crystal  symmetry  system  theory  remark  result  experimental value
Rh₃LiNa₂O₆(010) surface  C2/m, #12  9.4 Å thin film  PBE  -  surface energy 1.57 J/m²  -
ZrOs  Pm-3m  (110) surface, 13.9 Å film  PBE  -  density of states within about 0.2 eV of the Fermi level 0.609 states/eV per atom  -
In(0001) surface  P6₃/mmc, #194  13.6 Å thin film  WC  doubtful: it includes the strain energy of another functional's geometry  surface energy 0.45 J/m²  In (I4/mmm): mean surface energy = 0.6 J/m²
CdI2-type MgI2  P-3m1  sheet, 3 layers  HSE06@PBE  -  theoretical band gap 4.56 eV  -